CuPt3AlSn3Te4 in P1, No. 1
functional: rev-vdW-DF2
crystallographic density Dx: 9.29 g/cc
E_hull (compound itself excluded from the hull): 91 meV/atom
N(EF): 0.09 per eV per atom

Hf3OsAu2Al in Cmcm, No. 63
functional: r²SCAN
crystallographic density Dx: 15.04 g/cc
E_hull (compound itself excluded from the hull): 203 meV/atom
cohesive energy: 5.83 eV atom⁻¹
N(EF): 0.78 per eV per atom